| Compound | Theory | Remark | ΔE of reaction with adsorbates at infinite separation [eV] |
|---|---|---|---|
| step in which adsorbed MoO(CH₃)Cl₂ and adsorbed H react to give adsorbed MoOCl₂ and adsorbed CH₄ on Mo(110) | optB88-vdW//rev-vdW-DF2 | this method puts whole depositions too far uphill; a bond is so stretched that an adsorbate may be little more than its pieces | 0.29 |